DFT results

We ran GAM on a sheet of Pt4S3Se5 and found that its calculated widest gap near the Fermi level is 1.319 eV and its calculated gap between filled and empty levels is 1.319 eV.

We ran DD-RSH-CAM on CdZn6S7 (C2) and found that its calculated widest gap near the Fermi level is 3.753 eV and its calculated gap between filled and empty levels is 3.753 eV.